DFT results

amorphous In-Ga-Zn-O (In:Ga:Zn = 2:1:1), In atom (bonded to 6 O; 2.69 Å from the defect) at interstitial H (charge -1; as a hydroxyl; nearest metals Zn at 2.3 Å, In at 2.6 Å, In at 2.7 Å, In at 3.0 Å and In at 3.0 Å) by HSE06 on r2SCAN geometries (remark: such values missed their lab check, which had only other elements; a learned potential made the glass; it may ionize in a larger cell; metals trap two of the electrons, and in HSE06 such forms are almost never as stable as charge +1; the sign means little, as η is near 1) => quadrupole coupling C_Q of ¹¹⁵In -128 MHz
amorphous In-Ga-Zn-O (In:Ga:Zn = 5:1:6), In atom (bonded to 5 O at 2.07 to 2.18 Å), defect-free, melt-quenched sample 4 by r2SCAN with semicore states (remark: such values missed their lab check, which had only other elements; a learned potential made the glass) => quadrupole coupling C_Q of ¹¹⁵In 259 MHz
a-InGaZnO4 (low density, 5.53 g/cc), In atom (with a share of the trapped electrons; neighbours O at 2.15, 2.16, 2.21 and 2.23 Å; nearest metal In at 2.89 Å; 2.04 Å from the defect) at an O vacancy (charge 0; the missing O was bonded to 2 In and 1 Ga; nearest metals In at 1.9 Å, In at 2.0 Å, Ga at 2.9 Å, Zn at 3.9 Å and Zn at 4.0 Å) by DFT-r2SCAN (remark: such values missed their lab check, which had only other elements; a learned potential made the glass) => quadrupole coupling C_Q of ¹¹⁵In 222 MHz, field-gradient asymmetry η 0.70
non-crystalline In-Zn oxide of metal composition In:Zn = 1:2, In atom (bonded to 6 O; 2.98 Å from the defect) at interstitial H (charge -1; as a hydroxyl; nearest metals In at 2.6 Å, Zn at 2.7 Å, In at 2.8 Å, Zn at 2.8 Å and Zn at 2.9 Å) by DFT-r2SCAN (remark: such values missed their lab check, which had only other elements; a learned potential made the glass; metals trap two of the electrons, and in HSE06 such forms are almost never as stable as charge +1; includes a lasting rearrangement of the glass) => quadrupole coupling C_Q of ¹¹⁵In -277 MHz, field-gradient asymmetry η 0.27
amorphous In-Ga-Zn-O (In:Ga:Zn = 2:1:2), In atom (bonded to 5 O; to 6 O without the defect; 2.37 Å from the defect) at an O vacancy holding one H (charge -1; as H on metal; the missing O was bonded to 3 In and 1 Ga; nearest metals Ga at 1.6 Å, In at 2.2 Å, In at 2.4 Å, In at 2.5 Å and Ga at 3.4 Å) by HSE06 on r2SCAN geometries (remark: such values missed their lab check, which had only other elements; a learned potential made the glass; it may ionize in a larger cell; metals trap two of the electrons, and in HSE06 such forms are almost never as stable as charge +1; includes a lasting rearrangement of the glass) => quadrupole coupling C_Q of ¹¹⁵In 194 MHz
amorphous In2O3, In atom (bonded to 5 O at 2.06 to 2.25 Å), defect-free, quenched sample 3 by r2SCAN with semicore states (remark: such values missed their lab check, which had only other elements; a learned potential made the glass) => quadrupole coupling C_Q of ¹¹⁵In 334 MHz
amorphous In-Ga-Zn-O (In:Ga:Zn = 5:1:3), In atom (bonded to 6 O; 2.58 Å from the defect) at an O vacancy holding two H (charge +2; as one H on metal and a hydroxyl; the missing O was bonded to 3 In and 1 Zn; nearest metals In at 2.0 Å, In at 2.5 Å, In at 2.6 Å, Zn at 2.6 Å and In at 3.6 Å) by LAK on r2SCAN geometries (remark: such values missed their lab check, which had only other elements; a learned potential made the glass) => quadrupole coupling C_Q of ¹¹⁵In -132 MHz
amorphous In-Ga-Zn-O (In:Ga:Zn = 4:1:1), In atom (bonded to 5 O; 3.87 Å from the defect) (the lower in coupling of 2 such) at an O vacancy (charge 0; the missing O was bonded to 1 In and 2 Ga; nearest metals Ga at 1.4 Å, In at 1.9 Å, Ga at 2.0 Å, In at 3.5 Å and In at 3.6 Å) by DFT-r2SCAN (remark: such values missed their lab check, which had only other elements; a learned potential made the glass) => quadrupole coupling C_Q of ¹¹⁵In -158 MHz, field-gradient asymmetry η 0.28